When the reaction Hf(NMe2)4 → HfC4H12N2* + C2H6N* + C2H6N* (Hf(NMe2)4 = tetrakis(dimethylamido)hafnium) at a full inhibitor layer of butanethiol (bound by BuSH → C4H9S* + H*; 0.7 per nm²) on dried amorphous SiO2, with strained, exposed Si and 1.4 free OH per nm² (1.45 nm² cell) is calculated with r2SCAN+rVV10 (remark: an unconfirmed saddle; one patch of a glass that a learned potential made; the slab has a lower form), the Bader net atomic charge of the reacting O at the saddle point is -1.62 e and the Bader net atomic charge of the reacting Hf at the saddle point is 2.48 e.